Simulation summary

## CoNi2B3 (#63)
r2SCAN meta-GGA results
volume per atom: 7.8 A^3/atom

## Li4ScCoSn2 (#160)
r2SCAN meta-GGA results
volume per atom: 17.0 A^3/atom